Calculated properties

With r2SCAN+rVV10, we obtain for the (0001) surface of NaHoTe2 (space group R-3m) a specific surface energy of 0.48 J m⁻².

Calculations on triclinic Al7ZrTi8N16 (space group P-1) with r2SCAN meta-GGA yield a V/N of 9.2 A^3/atom.